First-principles data

CaRuCoAs$_{2}$ in I$\bar{4}$m2, no. 119 was studied in OFR2 (remark: doubtful: it includes the strain energy of another functional's geometry), where its E$_{f}$ equals -0.61 eV/atom.
Within r2SCAN+rVV10, a freestanding sheet of ScBi$_{2}$SbTe$_{6}$ in Pm, no. 6 (1-layer-thick film) (remark: doubtful) is found to have an ionisation energy of 5.51 eV.
A substitutional fluorine impurity at the oxygen site (F$_{O}$) (site 4 of 12) in BaPdI$_{4}$O$_{12}$ in P1, no. 1 (8.33% F substitution) was studied in HSE06, where its cell length a equals 5.944 Å, its unit-cell edge length b equals 7.413 Å, its length of lattice vector c equals 8.542 Å, its mean dopant–nearest-neighbour distance equals 2.401 Å and its per-atom volume change ΔV/V$_{0}$ equals 3.735 %.
Within r2SCAN, a substitutional sodium impurity at the strontium site (Na$_{Sr}$) in Sr$_{2}$Pd$_{4}$InAs$_{3}$ in C222, no. 21 (1 of 6 replaced) is found to have a substitution energy E$_{sub}$ of 1.90 eV.
Within HSE06, the (110) surface of TiTe$_{4}$ in P4/mcc, no. 124 (9.1 Å thick) is found to have a calculated electronic band gap of 0.50 eV.
Within r2SCAN, a freestanding sheet of ZrTi$_{2}$SnSe$_{8}$ in C2/m, no. 12 (1-layer-thick film) (remark: doubtful: it includes the strain energy of another functional's geometry) is found to have an E$_{f}$ of -1.08 eV/atom.
Within LDA, AlTiSiN in P6$_{3}$mc, no. 186 is found to have a DOS within ~0.2 eV of E$_{F}$ of 0.603 states/eV per atom.
Within HSE06, the (101) surface of Zr5Ag in P4/mmm (12.2 Å film) is found to have a DOS within ~0.2 eV of E$_{F}$ of 0.821 states/eV per atom.
Within N12, the (110) surface of MgAgSn in I4/mmm (4.5 Å film) (remark: doubtful) is found to have a work function of 3.70 eV.
The (11$\bar{2}$0) surface of Ti$_{2}$Ru$_{3}$Sb$_{2}$ in R3m, no. 160 (8.7 Å thick) was studied in r2SCAN, where its mean NN distance equals 2.554 Å, its film thickness t from the outermost nuclear positions equals 7.002 Å and its shortest nearest-neighbor distance equals 2.380 Å.
The (10$\bar{1}$0) surface of Rb$_{2}$LiCrI$_{6}$ in P$\bar{3}$m1, no. 164 (6.8 Å thick) was studied in PET-OMat-S (machine-learned potential), where its E$_{surf}$ equals 0.04 J m-2.
Within r2SCAN+D3(BJ), the (100) surface of In$_{3}$Al$_{2}$Sb$_{5}$ in I$\bar{4}$m2, no. 119 (9.0 Å thick) is found to have an ionisation energy of 4.82 eV.